Simulation summary

When Cu2Eu3Mg2P4 (P-3m1, no. 164) (lattice parameters set to Ba3Mg2Cu2P4 values) is calculated with HSE06 hybrid DFT, the maximum site-projected spin moment is 6.986 μB.
When F6NiPt (R-3, no. 148) (biaxially strained by -0.75% in the (10-10) plane) is calculated with HSE06 hybrid DFT, the maximum site-projected spin moment is 1.802 μB, the strain energy per atom is 0.402 meV per atom and the direction-averaged in-plane stress σ_ip (positive for tension) is -0.683 GPa.